Computed values

At the PBEsol level, Ca<sub>2</sub>ThB<sub>6</sub>C<sub>6</sub> in No. 55 shows a net magnetization of 0.0 Bohr magnetons per atom. According to r²SCAN+rVV10, Ba<sub>7</sub>Ga<sub>3</sub> in No. 186 has a net magnetization of 0.3 Bohr magnetons per atom. At the r2SCAN level, half-Heusler ZrRuSb shows a net magnetization of 0.0 Bohr magnetons per atom. At the r²SCAN+U level, Ca<sub>3</sub>V<sub>17</sub>O<sub>20</sub> in No. 166 shows a net magnetization of 0.0 Bohr magnetons per atom. According to r2SCAN, Y<sub>2</sub>Co<sub>3</sub>NiGe<sub>4</sub> in No. 115 has a net magnetization of 0.0 Bohr magnetons per atom. According to r²SCAN+rVV10, ScHf<sub>2</sub>Ge<sub>4</sub>VSe<sub>12</sub> in No. 6 (remark: the magnetic order is undecided) has a net magnetization of 0.0 Bohr magnetons per atom. At the r²SCAN+U level, Lu<sub>3</sub>TiO<sub>6</sub> in No. 148 (remark: the magnetic order is undecided) shows a net magnetization of 0.1 Bohr magnetons per atom. At the HSEsol level, Sn2Ge7Si2 in P42/ncm shows a net magnetization of 0.0 Bohr magnetons per atom. According to r²SCAN+rVV10, Sr9Bi2Te6 in Cmc21 has a net magnetization of 0.0 Bohr magnetons per atom. According to r²SCAN+rVV10, Pt6InAl in P4/mmm has a net magnetization of 0.0 Bohr magnetons per atom. According to r2SCAN, W<sub>8</sub>CoAl in No. 65 has a net magnetization of 0.0 Bohr magnetons per atom. At the HSE06 level, LiAs<sub>3</sub>O<sub>8</sub> in No. 14 shows a net magnetization of 0.0 Bohr magnetons per atom. According to r2SCAN, LiYH<sub>4</sub> in No. 88 has a net magnetization of 0.0 Bohr magnetons per atom. According to r2SCAN, ordered W<sub>0.5</sub>Mo<sub>0.5</sub>O<sub>3</sub> in No. 2 has a net magnetization of 0.0 Bohr magnetons per atom. At the r2SCAN level, Ba<sub>5</sub>Ta<sub>2</sub>O<sub>9</sub>I<sub>2</sub> in No. 194 shows a net magnetization of 0.0 Bohr magnetons per atom. At the r2SCAN level, Tc3Co in Pmm2 shows a net magnetization of 0.0 Bohr magnetons per atom.